HSE06 run on Ga2AlNP2 [Cm], neutral missing phosphorus atom (site 3 of 4), periodic cell with 36 atoms finished: theoretical widest DOS gap near the Fermi level E_F = 0.570 eV, theoretical HOMO-LUMO gap = 0.000 eV
PBEsol run on MgHgSe2 [I-42d] finished: volume per atom = 27.4 Å³ per atom